{"formula": "C", "sg": "Fd-3m", "case": "carbon vacancy complexed with a carbon vacancy, net spin moment: 1 μB for charge +1, 2 μB for charge 0", "xc": "r2SCAN + one-dimensional multiphonon theory with HSE06 coupling", "remark": "the spin is unsure; a real capture probably passes through an excited state; from an extrapolated curve; other routes probably dominate; such values missed their lab check badly, and real capture can be far faster", "direct non-radiative multiphonon capture cross-section for holes at room temperature, defect initially in charge state 0 [cm²]": 8.1e-20}
{"formula": "adsorbate-free Rh(111)", "case": "C atom (bonded to 2 H and 2 C) of intact adsorbed CpH, θ = 1.01 nm⁻²", "xc": "r2SCAN ΔSCF on r2SCAN+rVV10 geometries", "remark": "its lab check passed, but had no case like this", "C 1s core-level binding energy relative to EF (calibrated against one experimental peak) [eV]": 284.21}
{"formula": "an N vacancy with added H near the interface of Al2O3 on GaN(0001)", "case": "0.9 Å into the GaN from interface 2, the N face, (000-1), of GaN against Al2O3", "xc": "HSE06", "remark": "one site in one model; a lower state of another sort isn't counted; the passivant doesn't stay bonded at the defect; an unsure charge correction; not checked against measurements", "dissociation energy for release of a free H atom, defect charge q = +3 in both initial and final states [eV]": 3.44, "binding energy with respect to free atomic hydrogen (positive if favorable) for a Fermi level at the GaN valence band edge [eV]": 4.28}
{"formula": "amorphous phase of In-Ga-Zn-O with 3:1:2 cation stoichiometry", "case": "O atom (bonded to 1 In, 1 Ga and 2 Zn; 2.67 Å from the defect) at interstitial H (charge -1; as H on metal; nearest metals In at 1.8 Å, Zn at 2.0 Å, Ga at 2.7 Å, In at 2.8 Å and Zn at 2.9 Å)", "xc": "r2SCAN", "remark": "such values missed their lab check; a learned potential made the glass; usually not the lowest form at this charge; includes a lasting rearrangement of the glass", "¹⁷O quadrupolar coupling constant C_Q [MHz]": 2.01, "asymmetry parameter of the nuclear quadrupole interaction": 0.67}
{"formula": "4H-SiC", "case": "silicon-site magnesium complexed with silicon-site titanium, 4H polytype, charge 0, spin 1, on the quasi-cubic site of Si and the quasi-cubic site of Si, about C1 symmetry, nucleus: C with 3 Si at 1.85 to 1.87 Å and 1 Mg at 2.14 Å, with the most spin", "xc": "PBEsol on HSE06 geometries", "remark": "the ground state is unsure", "¹³C Fermi contact term a [MHz]": 11.8, "dipolar ¹³C hyperfine coupling constant T (A∥ = a_iso + 2T) [MHz]": 16.2, "net unpaired spin inside the atomic Voronoi polyhedron [electrons]": 0.357}
{"formula": "α-quartz SiO2 (10-10) slab, vicinal silanol coverage 7.6 nm⁻²", "case": "etch step (*O)2Si(OH)2 + H2O(g) + H2O(g) → (*O)Si(OH)3 + *OH + H2O(g) (H2O breaking the Si-O back bond, with a second H2O as the proton's relay; once the site has reacted with 1 H2O), cell area 1.31 nm²", "xc": "rev-vdW-DF2//r2SCAN+rVV10", "remark": "r2SCAN+rVV10 missed its lab check on barriers; a higher saddle may lie on the way", "intrinsic activation barrier (referenced to the adsorbed reactants) [eV]": 1.57, "saddle-point energy relative to the separated-reactant asymptote [eV]": 0.31, "reverse activation energy relative to the adsorbed products [eV]": 0.48}
{"formula": "reaction Si3H8* → SiH3SiH2SiH2* + H* on Ru/Si-terminated CsCl-type RuSi(110) with 3.1 PF3 per nm² preadsorbed", "case": "supercell area of 0.97 nm²", "xc": "harmonic transition-state theory on RPBE//rev-vdW-DF2", "remark": "an adsorbate has partly split; it may split as it lands", "log10 k_fwd (s⁻¹) at 200 °C": 9.2, "log10 k_fwd (s⁻¹) at 300 °C": 9.7, "log10 k_fwd (s⁻¹) at 400 °C": 10.0}
{"formula": "amorphous Ga-Zn oxide (Ga:Zn = 1:1)", "case": "Ga atom (bonded to 4 O; 3.21 Å from the defect) at an O vacancy holding two H (charge +2; as one H on metal and a hydroxyl; the missing O was bonded to 2 Ga and 1 Zn; nearest metals Ga at 1.8 Å, Zn at 2.2 Å, Ga at 2.9 Å, Zn at 3.1 Å and Ga at 3.2 Å)", "xc": "r2SCAN", "remark": "such values missed their lab check; a learned potential made the glass", "⁷¹Ga quadrupolar coupling constant C_Q [MHz]": 13.8, "asymmetry parameter of the nuclear quadrupole interaction": 0.41}
{"formula": "monoclinic HfO2", "sg": "P21/c", "case": "Ti on Hf's site next to interstitial Li, net spin 1 μB at charge 0 and 2 μB at charge -1", "xc": "HISS", "offset ΔQ of the potential energy curve minima for charge states 0 and -1 [amu^½ Å]": 1.60, "ΔR_max between charge states 0 and -1 [Å]": 0.18}
{"formula": "perovskite BaZrO3 doped with Bi and K on the Ba site (1 and 1 per 8 formula units, respectively)", "case": "stress-free Pm cell, most stable ordering found, pseudocubic frame with a ≤ b ≤ c, single-domain state at 0 K, strain held fixed", "xc": "r2SCAN+rVV10 with PBEsol's Born charges and ε∞", "remark": "this method missed its lab check; the cell is polar, so this may be a frozen ferroelectric's response", "smallest principal value of the zero-frequency dielectric tensor": 32.6, "intermediate principal static dielectric constant": 41.3, "max. principal static k-value": 46.0}
{"formula": "a 2-atom Ta cluster on β-Si3N4(10-10) with 4.5 NH2 and 4.5 NH per nm²", "xc": "r2SCAN+rVV10", "remark": "this method missed its lab check; reactions weren't searched for, so a lower one may exist", "energy of a surface-bond-breaking form relative to the ground-state intact form [eV]": -1.61}
{"formula": "bare Cu(110) substrate", "case": "ordered monolayer of the carboxylic acid C11H5F17O2 (R-COOH → RCOO* + ½ H2, R = 1H,1H,2H,2H-perfluorodecyl), molecules packed at 2.79 per nm², 1 to a cell", "xc": "rev-vdW-DF2", "remark": "this kind of calculation missed its lab check", "film thickness from the topmost atom of the uncoated substrate to the topmost atom of the monolayer, ignoring hydrogen [Å]": 11.8}
{"formula": "a-In-Ga-O (cation ratio In:Ga = 3:1)", "case": "In atom (bonded to 6 O; 3.60 Å from the defect) at an O vacancy with one H 2.3 Å away (charge -1; as H on metal; the missing O was bonded to 4 In; the metals nearest to the vacant site are Ga at 1.6 Å, In at 2.2 Å, In at 2.3 Å, In at 2.6 Å and In at 3.7 Å)", "xc": "HSE06 on r2SCAN geometries", "remark": "such values missed their lab check, which had only other elements; a learned potential made the glass; it may ionize in a larger cell; metals trap two of the electrons, and in HSE06 such forms are almost never as stable as charge +1", "C_Q (e²qQ/h) of ¹¹⁵In [MHz]": 217}
{"formula": "anatase (TiO2)", "case": "diffusion of interstitial silver, path: the lowest for long-range travel, charge +2", "xc": "PBEsol", "remark": "not checked against measurements", "diffusion energy barrier [eV]": 0.94, "migration volume ΔVm = ∂Em/∂P [Å³]": 4.5}
{"formula": "gaseous Mg(CF3)2", "case": "name: bis(trifluoromethyl)magnesium", "xc": "binary-encounter-Bethe (BEB) theory on G0W0 levels//ωB97X-D3(BJ)", "remark": "not checked against measurements", "electron-impact total ionization cross section (TICS) at 100 eV [Å²]": 12.5, "electron-impact total ionization cross section (TICS) at 200 eV [Å²]": 11.4, "electron-impact total ionization cross section (TICS) at 500 eV [Å²]": 7.48, "electron-impact total ionization cross section (TICS) at 1000 eV [Å²]": 4.75}
{"formula": "a-Ga-Zn-O (cation ratio Ga:Zn = 2:1)", "case": "O atom (bonded to 2 Ga and 1 Zn; to 2 Ga without the defect; 3.97 Å from the defect) at interstitial H (charge +1; as a hydroxyl; nearest metals Ga at 2.3 Å, Zn at 2.6 Å, Zn at 2.6 Å, Ga at 3.1 Å and Zn at 3.1 Å)", "xc": "r2SCAN", "remark": "not checked against measurements; a learned potential made the glass; without the cell's charged background, about 0.2 eV higher per unit of positive charge; with the core hole its sign may differ", "initial-state O 1s binding energy relative to the average for oxygen in the defect-free film [eV]": -0.27, "defect-induced initial-state shift in the O 1s binding energy of the same atom [eV]": 0.58}
{"formula": "Zn_Al at the Σ3 (112)[1-10] STGB in CsCl-type IrAl", "case": "solute concentration at the boundary of 1 atom/0.88 nm²", "xc": "RPBE", "remark": "not checked against measurements", "min E_seg vs. substitutional solute in bulk IrAl (E_seg < 0: segregation favored) [eV]": -0.03}
{"formula": "an adlayer of acac on Ir(100)", "case": "1.19 nm² cell, acac: acetylacetonate", "xc": "rev-vdW-DF2", "remark": "not checked against measurements; at best metastable in rev-vdW-DF2; lies above a mixture of thinner and denser layers in rev-vdW-DF2", "average formation energy per adsorbate at a coverage of 4.2 nm⁻², relative to gas-phase CH4, H2O and H2 [eV]": 4.84}
{"formula": "wurtzite AlN", "sg": "P63mc", "case": "Y on Al's site next to a vacancy of N, charge -1, spin 1, about Cs symmetry", "xc": "HSE06", "remark": "the ground state is unsure", "integrated spin density summed over all Al sites [electrons]": 1.03, "integrated spin density summed over all N sites [electrons]": 0.48, "integrated spin density summed over all Y sites [electrons]": 0.49}
{"formula": "a-In-Ga-O (cation ratio In:Ga = 1:5)", "case": "Ga atom (bonded to 5 O; 3.78 Å from the defect) at an O vacancy holding one H (charge -1; as H on metal; the missing O was bonded to 3 Ga; nearest metals Ga at 1.8 Å, Ga at 1.8 Å, Ga at 2.6 Å, Ga at 3.4 Å and Ga at 3.5 Å)", "xc": "LAK on r2SCAN geometries", "remark": "such values missed their lab check; a learned potential made the glass; metals trap two of the electrons, and in HSE06 such forms are almost never as stable as charge +1; includes a lasting rearrangement of the glass", "⁷¹Ga quadrupolar coupling constant C_Q [MHz]": -16.8}
{"formula": "amorphous InGaZnO4 with a low mass density of 5.24 g cm⁻³", "case": "Ga atom (neighbours O at 1.84, 1.86 and 1.96 Å; nearest metal Zn at 2.74 Å; 1.85 Å from the defect) with the most spin in its sphere at an O vacancy holding one H (charge 0; as H on metal; the missing O was bonded to 2 Ga and 1 Zn; nearest metals Zn at 1.6 Å, Ga at 1.9 Å, Ga at 2.7 Å, Zn at 2.8 Å and Zn at 3.6 Å)", "xc": "HSE06 on r2SCAN geometries", "remark": "not checked against measurements; a learned potential made the glass; this method's Ga and In couplings were 30 to 70% too small in two measured radicals; the isotropic part lacks core polarization; this form is never the stable one in HSE06", "isotropic hyperfine coupling a_iso of gallium-69 [MHz]": 2669, "⁶⁹Ga principal hyperfine coupling (smallest in magnitude) [MHz]": 2585, "⁶⁹Ga hyperfine tensor eigenvalue of second-largest magnitude [MHz]": 2587, "⁶⁹Ga HFC tensor principal value of greatest magnitude [MHz]": 2835}
{"formula": "amorphous In-Ga-Zn oxide (In:Ga:Zn = 1:2:1)", "case": "hydroxyl's O at interstitial H (charge +1)", "xc": "r2SCAN with a full core hole", "remark": "such values missed their lab check; a learned potential made the glass; some sites include a lasting rearrangement of the glass", "O K-edge XAS onset shift vs. the same atom without the defect (mean of 32 sites) [eV]": 1.77, "edge-onset shift ΔE in the O K-edge absorption spectrum versus the same atom in the defect-free host, lowest of 32 sites [eV]": 0.85, "shift in the O K-edge onset energy relative to the same atom in the defect-free structure, highest value among 32 sites [eV]": 2.44, "1σ spread in the O K-edge onset shift across 32 sites [eV]": 0.40, "ΔE_onset(O K-edge), defect minus pristine at the same atom, mean of 8 sites bonded to 2 Ga [eV]": 1.64, "E_onset(defect) − E_onset(defect-free) for the O K edge of the same atom, averaged over the 5 sites bound to 1 Ga and 1 Zn [eV]": 1.82}
{"formula": "Mo(C6H6)2* dissociation into Mo(C6H6)* and C6H6* on Mo(321) with 10.8 preadsorbed NH per nm²", "case": "supercell area of 1.67 nm²", "xc": "rev-vdW-DF2", "remark": "this method missed its lab check on clean surfaces' barriers; a lower path may have been missed", "energy of the activated complex relative to the reactant in the gas phase [eV]": 0.54}
{"formula": "Si", "case": "zinc substitutional complexed with interstitial chromium, charge -1, spin 5/2, about C3v symmetry, nucleus: Zn with 4 Si at 2.28 to 2.45 Å and 1 Cr at 2.48 Å, part of the defect, 2.48 Å from the atom with the most spin", "xc": "r2SCAN on HSE06 geometries", "quadrupole coupling constant of ⁶⁷Zn [MHz]": -26.2, "net unpaired spin inside the atomic Voronoi polyhedron [electrons]": 0.050}